Computed values

At the HISS level, self-trapped holes (a peroxide at charge +2) in amorphous In-Ga oxide (In:Ga = 1:5) (mean over sites at the top of the valence band) (remark: a learned potential made the glass; not checked against measurements, and a related check on crystals missed) shows a transition level ε(2+/0) measured down from the CBM of 2.60 eV and a transition level ε(2+/0) measured from the VBM of 1.51 eV.

According to DD-PBE0, H_i in a-In-Sb-O (In:Sb = 5:1) (average over sites) (remark: a learned potential made the glass; not checked against measurements; some of its traps are shallow in r2SCAN, and may ionise in a larger cell) has a transition level ε(+/-) measured down from the CBM of -0.59 eV and a thermodynamic transition level ε(+1/-1) measured downwards from the CBM, after any downhill hop in each charge state of -0.64 eV.

According to DD-PBE0, O_i in a-In-Ga-O (In:Ga = 1:1) (site hosting a peroxo group at defect charge 0, one O having Ga and In neighbors at 2.00 and 2.16 Å respectively, its partner three In at 2.22, 2.34 and 2.53 Å) (remark: a learned potential made the glass; not checked against measurements, and a related check on crystals missed; a single hole may be bound too weakly; one site in one model; includes a lasting rearrangement of the glass) has a transition level ε(-/2-) measured down from the CBM of 2.27 eV and a transition level ε(-/2-) measured from the VBM of 1.44 eV.